DFT results

We ran PBEsol on gallium replacing aluminum in Mn₃Co₄Al (I4/mmm, no. 139) (site fraction 1/4) and found that its N(E) within ~0.4 eV of EF is 0.677 states/eV per atom, its spin polarization near the Fermi level is 77.20 %, its M_tot per cell is 48.01 Bohr magnetons and its maximum local spin moment is 2.820 Bohr magnetons.

We ran HSE06 on a neutral magnesium-on-gallium antisite defect (site 2 of 2) in Mg₃Ga₂GeO₈ (Cm, no. 8) (28-atom supercell) and found that its theoretical max. energy gap near EF is 2.252 eV, its theoretical E_LUMO − E_HOMO is 2.252 eV, its M_tot per cell is 1 Bohr magnetons and its maximum local spin moment is 0.534 Bohr magnetons.

When K₂MgGeS₄ (100) (C2, no. 5) (7.1-Å-thick slab) is calculated with HSE06, the theoretical band gap Eg is 3.85 eV.

We ran PBEsol on MnFeCu₄Ga₆ (I4/mmm, no. 139) and found that its formation energy from the elements is -0.05 eV per atom.

When Nb₃V₂W₃ (Cmmm, no. 65) is calculated with HSE06, the N(E) within ~0.4 eV of EF is 0.858 states/eV per atom, the ω_max(Γ) of the simulation cell is 280.1 1/cm and the ΔE_mix vs. Cmmm V₅W₃ and Cmmm Nb₅W₃ is 32.28 meV atom⁻¹.

We ran HISS on ZrAuIn (112̄0) (P6₃mc, no. 186) (6.9-Å-thick slab) (remark: doubtful: it includes the strain energy of another functional's geometry) and found that its γ_surf is 1.76 J/m².

We ran N12 on N substituting for O (site 4 of 8) in Ca3LaTi4O12 (Pm) (1 in 24) (remark: doubtful: it includes the strain energy of another functional's geometry) and found that its substitutional energy is 3.46 eV.

We ran HSE03 on CoNi₃Cu₂ (100) (Pmn2₁, no. 31) (4.9-Å-thick slab) and found that its net magnetization is 0.78 μ_B/atom.